First-principles data

Formula & Symmetry & System & Theory & Result \\
\hline
In$_2$CrO$_6$ & I$\bar{4}$2m & - & evGW0@PBEsol & median of the optical transition energies 7.527 eV \\
Rb$_3$FeO$_3$ & C2/m & fluorine incorporated on the oxygen sublattice (5-fold site), on 1 of 12 sublattice sites & r2SCAN+rVV10 & net magnetic moment of the simulation cell (spin only) 1 Bohr magnetons; max. atomic spin moment m$_s$ 3.669 Bohr magnetons \\
2H delafossite CuAlO$_2$ & - & sodium incorporated on the copper sublattice, 12.5% Na-doped & DD-RSH-CAM & calculated widest gap in the density of states around E$_F$ 4.178 eV; calculated energy gap between occupied and unoccupied states 4.178 eV \\
Rb2AcLaS4 & P2/m & Cl substituting for S (next to 2 Ac, 1 La and 3 Rb), 1 in 16 & hybrid DFT (HSE06) & calculated widest gap in the density of states around E$_F$ 3.496 eV; calculated energy gap between occupied and unoccupied states 0.000 eV \\
La$_3$ScH$_4$I$_8$ & Imm2 & - & rVV10 & average volume per atom 29 Å3/atom \\
Sc$_2$Cu$_3$Ga & R$\bar{3}$m & cadmium incorporated on the gallium sublattice, on 1 of 4 sublattice sites & DFT (r2SCAN) & average DOS within approximately ±0.4 eV of the Fermi level 0.696 states/eV per atom \\
orthorhombic MnCoGe(001) slab & - & 14.0 Å thick film & DFT (PBEsol) & average DOS within approximately ±0.2 eV of the Fermi level 0.642 states/eV per atom; spin polarization near the Fermi level -27.89 %; max. atomic spin moment m$_s$ 3.200 Bohr magnetons \\
TaCo$_2$Ni(0001) slab & R$\bar{3}$m & 18.5 Å thick film & DFT (PBEsol) & magnetization M 0.2 μB/atom \\
Zr$_5$Ru & P4/mmm & neutral zirconium vacancy (site 2 of 3), 24-atom simulation cell & hybrid DFT (HSE06) & average DOS within approximately ±0.4 eV of the Fermi level 0.865 states/eV per atom \\
EuCdSn & P63mc & (10-10) surface, 8.5 Å film & hybrid DFT (HSE06) & magnetization M 2.5 μB/atom \\
WMoS$_2$Se$_2$ & Pmc2$_1$ & atomically thin sheet, 2-layer & vdW-DF3-opt2 & ionization energy 5.5 eV \\
Hf5TiPdSb & Pmm2 & - & DFT (r2SCAN) & formation energy -0.3 eV/atom \\